According to collision-limit rate theory on PBE0-D3(BJ)//ωB97X-D3(BJ), the gas-phase ligand exchange CoCl2 + SiH3N(CH3)2 → Co(N(CH3)2)Cl + SiH3Cl (remark: not checked against measurements; no saddle was found, and the real rate may be far lower) has a log10 of an upper bound on the rate constant in cm³ molecule⁻¹ s⁻¹ (100 °C, high-pressure limit) of -13.3, a log10 of an upper bound on the rate constant in cm³ molecule⁻¹ s⁻¹ (200 °C, high-pressure limit) of -12.3, a log10 of an upper bound on the rate constant in cm³ molecule⁻¹ s⁻¹ (300 °C, high-pressure limit) of -11.7 and a log10 of an upper bound on the rate constant in cm³ molecule⁻¹ s⁻¹ (400 °C, high-pressure limit) of -11.2.